Within LDA, the tantalum aluminum gallium germanide Ta$_8$AlGaGe$_2$ (P422) (+2.4% biaxial strain in the (001) plane, other dimensions held) is found to have a calculated E$_{gap}$ of 0.00 eV. Within HSE06, Hf$_2$WSn$_3$ intermetallic (R$\bar{3}$m) is found to have a calculated E$_{gap}$ of 0.00 eV. Within HSE06, HfTiN2O (I4mm) (+0.8% biaxial strain in the (110) plane) is found to have a calculated E$_{gap}$ of 2.13 eV. Within HSE06, Ag4SnBi (P4/mmm) is found to have a calculated E$_{gap}$ of 0.00 eV.